crystal; system; theory; remark; result
the reaction CH3N* → CH3* + N* on Si/Ti-terminated C54-TiSi2(131) (axes a < b < c); -; RPBE//rev-vdW-DF2; not checked against measurements; ΔE_r (each adsorbed species calculated separately) -0.16 eV
dissociation of adsorbed CH2 into adsorbed CH and H on Rh(111); -; RPBE//rev-vdW-DF2; not checked against measurements; ΔE_r (each adsorbed species calculated separately) -0.55 eV
exchange reaction Sn(CH3)4(g) + AlH3(g) → SnH(CH3)3(g) + AlH2(CH3)(g); -; ωB97X-D3(BJ); -; "Sn–C bond distance (reacting bond, first reactant) 2.14 angstrom; first-reactant Mayer bond order for the Sn–C bond that undergoes reaction 1.02; net charge on the Sn atom in reactant 1 by Hirshfeld partitioning 0.52 e; internuclear distance of the reacting Al–H bond in the second reactant 1.59 angstrom; Mayer bond order of the reacting Al-H bond in the second reactant 0.95; charge on the aluminum centre in the second reactant by Hirshfeld partitioning 0.49 e"
Mo(110) slab with an adatom; reaction Mo* + 2 HCOOH(g) → Mo(HCOO)2(g) + H2(g) at the added Mo atom (originally bonded to 4 Mo), 1.75 nm² slab cell; rev-vdW-DF2//r2SCAN+rVV10; not checked against measurements; ΔE_rxn per atom removed (overall reaction) 1.90 eV
gas-phase reaction AsH2(NHtBu) → AsH2 + NHtBu; -; ωB97M-V//PBE0-D3(BJ); not checked against measurements; "enthalpy of bond dissociation at 298 K 245.6 kJ mol⁻¹; Gibbs energy change on reaction at 298 K and 1 bar 193 kJ mol⁻¹; Gibbs energy change on reaction at 500 K and 1 bar 157 kJ mol⁻¹; Gibbs energy change on reaction at 700 K and 1 bar 122 kJ mol⁻¹"
solid In(CH2tBu)2(acac) (CH2tBu has SMILES CC(C)(C)[CH2-]); P-1 phase, molecular solid, 2 formula units in each primitive cell; r2SCAN-D4//rev-vdW-DF2; the same calculation in rev-vdW-DF2 missed its lab check on differences between like compounds; "energy of sublimation in the static-lattice approximation 113.0 kJ mol⁻¹; enthalpy change on sublimation at 298 K 108.1 kJ mol⁻¹; van der Waals (D4) contribution to the static-lattice sublimation energy 70.9 kJ mol⁻¹"
bare Ru(0001); "reaction MoO2Cl2 → MoOCl2* + O* at a full inhibitor layer of acetylacetone (enol) (bound by Hacac → C5H7O2* + ½ H2; 2.5 per nm²), 1.57 nm² cell"; rev-vdW-DF2//r2SCAN+rVV10; "not checked against measurements; the inhibitors move aside, over an unknown barrier"; "apparent barrier (transition state vs. separated reactants) -0.30 eV; activation barrier from the adsorbed state 0.46 eV; increase in TS energy caused by the inhibitor, relative to the uninhibited surface, each at its best site 2.22 eV; energy change of reaction from isolated reactants to adsorbed products -0.68 eV"
amorphous indium gallium zinc oxide with an atomic ratio of In:Ga:Zn = 1:3:2; "In atom (neighbours O at 2.04, 2.11, 2.11, 2.18 and 2.20 Å; nearest metal Zn at 2.97 Å; 4.32 Å from the defect) at an O vacancy (charge +1; the missing O was bonded to 1 In, 1 Ga and 2 Zn; nearest metals Ga at 1.6 Å, Zn at 1.9 Å, Zn at 2.3 Å, In at 2.7 Å and Ga at 3.5 Å)"; LAK on r2SCAN geometries; "not checked against measurements; a learned potential made the glass; the isotropic part lacks core polarization; this form is never the stable one in HSE06"; "¹¹⁵In isotropic hyperfine coupling constant 58.3 MHz; weakest principal hyperfine coupling to the indium-115 nucleus 54.6 MHz; principal value of A(¹¹⁵In) with the second-largest magnitude 55.6 MHz; ¹¹⁵In A-tensor principal value (largest by absolute value) 64.6 MHz"
gas-phase reaction AlBr3 + H2O → AlBr2(OH) + HBr; -; CCSD(T)//PBE0-D3(BJ); "not checked against measurements; the saddle lies below the separated products; the reactants first form a complex; the barrier from the reactants' complex may be much higher"; enthalpy of activation at 298 K (one step, relative to separated reactants) -11.5 kJ mol⁻¹
amorphous In-Ga-Zn oxide (In:Ga:Zn = 1:1:2); "O atom (neighbours Ga at 1.88 Å (which has 4 O), In at 2.05 Å (5 O), In at 2.18 Å (4 O); 2.8 Å from the defect) at an O vacancy (charge +1; the missing O was bonded to 3 In and 1 Zn; nearest metals Zn at 1.9 Å, In at 2.1 Å, In at 2.4 Å, In at 2.7 Å and Zn at 3.6 Å)"; LAK on r2SCAN geometries; "not checked against measurements; a learned potential made the glass; it may ionize in a larger cell; this form is never the stable one in HSE06"; "oxygen-17 isotropic hyperfine coupling (HFC) -120 MHz; oxygen-17 principal hyperfine parameter A of smallest magnitude -111 MHz; principal ¹⁷O hyperfine coupling constant of intermediate magnitude -111 MHz; principal value of A(¹⁷O) with the largest magnitude -139 MHz"
dissociation of adsorbed CF3C(O)CCOH into adsorbed CF3C(O)CCO and H on Ir(211); -; RPBE//rev-vdW-DF2; -; "forward activation barrier from the adsorbed reactant 0.64 eV; E_a,app (from the gas-phase reactant) -2.04 eV"
amorphous HfO2 with 6.7 OH per nm²; reaction AlMe2(OiPr) → AlMe(OiPr)* + Me* (AlMe2(OiPr) = isopropoxodimethylaluminium), 1.19 nm² cell; ωB97M-V//r2SCAN+rVV10; "not checked against measurements; one patch of a glass that a learned potential made"; energy change of reaction from isolated reactants to adsorbed products -2.37 eV
gas-phase reaction GaF3 + H2S → GaF2(SH) + HF; -; ωB97M(2)//PBE0-D3(BJ); "not checked against measurements; the saddle lies below the separated products; the reactants first form a complex; the barrier from the reactants' complex may be much higher"; enthalpy of activation at 298 K (one step, relative to separated reactants) -26.8 kJ mol⁻¹
neutral Ge–Si bond hydrolysis in GeH(SiH3)2–SiH3 (SiGe cluster model) in water; competing direct path, no adduct formed, not the lowest path found, 3 extra explicit waters, pure water; ωB97M-V/C-PCM//B3LYP-D4; "this method missed its lab check; rough, as a constrained structure stands in for a saddle; ωB97M-V's barriers for Ge and SiGe are far above those from measured etch rates"; largest free energy barrier at 25 °C measured from the reactants or any preceding minimum 223.7 kJ mol⁻¹
zinc-blende boron nitride; C replacing B next to a vacancy on the B sublattice, in the q = -2 charge state; r²SCAN; -; "Q_N (Bader, single atom at r = 0.9 Å from the defect centre) -1.74 e; mean Bader charge on 2 N atoms at 2.0 Å from the defect centre -1.78 e; mean Bader charge on 2 N atoms at 2.1 Å from the defect centre -2.20 e; mean Bader charge on 2 B atoms at 2.1 Å from the defect centre 2.20 e; mean Bader charge on 2 B atoms at 2.2 Å from the defect centre 2.20 e; Q_N (Bader, single atom at r = 2.7 Å from the defect centre) -1.81 e"
interstitial C at the coincidence interface of Si-terminated NiSi2(111) with Ti-terminated TiN(111); most stable site, one solute atom per 0.88 nm², matched at 7:12 surface cells, rotated by 10.9°, TiN strained by -2.8% and -2.8%; r²SCAN; an idealized interface, with no sites tried inside the TiN; "minimum C-Si distance from the solute 1.79 angstrom; minimum C-Ti distance from the solute 1.96 angstrom; minimum C-Ni distance from the solute 1.98 angstrom; C solute charge from Bader analysis -2.04 e; Voronoi polyhedral volume of the C solute atom 9.9 Å^3"
amorphous InGaZnO4 with a low mass density of 5.53 g cm⁻³; "In atom (neighbours O at 2.06, 2.14, 2.21 and 2.63 Å; H at 1.69 Å; nearest metal In at 3.17 Å; 1.69 Å from the defect) at an O vacancy holding two H (charge 0; as two H on metals; the missing O was bonded to 1 In, 1 Ga and 1 Zn; nearest metals Zn at 2.6 Å, In at 2.6 Å, Ga at 2.7 Å, Zn at 2.9 Å and Zn at 3.2 Å)"; r2SCAN ΔSCF; "not checked against measurements; a learned potential made the glass"; In 3d chemical shift in binding energy, referenced to the average of all In sites in the defect-free film 0.07 eV
Si(111) with every top Si atom bearing a single H; etch step (*Si)SiF3 + H(g) → *Si• + SiHF3(g) (H• breaking the last Si-Si back bond), 1.15 nm² slab cell; rev-vdW-DF2//r2SCAN+rVV10; not checked against measurements; "ΔE (separated reactants → separated products) -1.12 eV; final-state energy before desorption, relative to the separated reactants -1.32 eV; desorption energy (E_des) of the gas-phase product 0.20 eV"
gas-phase dissociation La(OMe)2⁻ → La(OMe)⁻ + OCH3; -; ωB97M-V//ωB97X-D3(BJ); not checked against measurements; ΔE of dissociation at 0 K 4.84 eV
gas-phase reaction Al(CH3)Cl2 → Al(CH3)Cl + Cl; -; r2SCAN-D4//PBE0-D3(BJ); not checked against measurements; ΔH_r(T = 298 K) 488.6 kJ mol⁻¹
Ta2O5 in the amorphous state; reaction Ta-O + H2O → Ta-OH + H-O of one molecule with one Ta-O bond, minimum from a search over such bonds; rev-vdW-DF2 on r2SCAN+rVV10 geometries; "barely checked against measurements; a learned potential made the glass; probably about 0.2 eV too low, to judge by coupled cluster on molecules; the search is unsure in glasses with a metal; the attacked bond doesn't fully break"; ΔE‡ (relative to the separated gas molecule and glass) -0.31 eV
amorphous indium gallium zinc oxide with an atomic ratio of In:Ga:Zn = 5:1:3; O atom (of those within 4 Å) whose 1s level changes most at an O vacancy (charge 0); LAK with a full core hole on r2SCAN geometries; "such values missed their lab check; a learned potential made the glass; some sites may ionize in a larger cell; some sites aren't minima in HSE06"; "O K-edge XAS leading-edge position at a cross section of 0.25 Mb, averaged across 15 absorbing sites, with 1 eV broadening and energies calibrated to the measured ZnO peak 531.64 eV; min E_onset of the O K edge (15 sites, σ_abs = 0.25 Mb, broadening 1 eV, aligned to exp. ZnO peak) 530.99 eV; max E_onset of the O K edge (15 sites, σ_abs = 0.25 Mb, broadening 1 eV, aligned to exp. ZnO peak) 532.44 eV; O K-edge onset std. dev. (1σ, 15 sites) 0.40 eV; spectral center of mass of the oxygen K-edge XAS within 528–548 eV, after 1 eV broadening and alignment to the measured ZnO peak, mean over 15 sites 538.40 eV; O K-edge NEXAFS centroid position over 528–548 eV, lowest among 15 sites, after broadening by 1 eV and aligning to the peak measured for ZnO 537.96 eV"
a free-standing (001) film of 6 cation layers cut from polar orthorhombic (Pca21) ZrO2; polar axis c, bare, faces named by its polarization as cut; one-shot HSE06 on r2SCAN+rVV10 orbitals and geometries; "not checked against measurements; the film left that phase as it relaxed, and what it became depends on the search"; "slab energy in excess of the bulk crystal divided by the total area of both surfaces 1.455 J/m^2; relative energy with the bulk monoclinic (P21/c) phase set to zero 466.4 meV per cation"
doubly H-occupied O vacancy in amorphous gallium zinc oxide (Ga/Zn = 5/1); site average; HSE; "a learned potential made the glass; not checked against measurements"; "energy of reaction per H for incorporation of H from H2 gas into the vacancy, q = 0 before and 0 after filling, E_F at CBM (negative = exothermic) 0.25 eV; energy of reaction per H for incorporation of H from H2 gas into the vacancy, q = +2 before and 0 after filling, E_F at CBM (negative = exothermic) -0.35 eV"